When the reaction HCl(g) → HCl(surface, split or whole) on a-SiO2 with free OH groups (restructured, HCl uptake of 4.1 molecules nm⁻²) (surface unit cell of 1.45 nm²) is calculated with r²SCAN+rVV10 (remark: not checked against measurements; a rebuilt layer, which a real surface needn't reach; its edge-sharing tetrahedra may be unusually reactive; one patch of a glass that a learned potential made), the mean reaction energy between zero coverage and this coverage is -0.96 eV and the average reaction energy from 2.8 per nm² to this coverage is -0.33 eV. We ran r²SCAN on r²SCAN+rVV10 geometries on a Br atom (bonded to H, and to Hf of the surface) of intact adsorbed HBr on fluorinated monoclinic HfO2(001), with 7.6 bridging F per nm² (coverage 0.95 per nm²) (remark: one of several forms of this termination; the surface is metastable, as it has a lower form; at best metastable, as a reacted form is lower) and found that its atoms-in-molecules (AIM) charge on Br in the ground state is -0.15 e, its Q_Bader of Br (final state, incl. core-hole charge) is 0.39 e and its Bader electrons gained by the adsorbate upon core-hole creation (overestimates the charge transfer) is 0.16.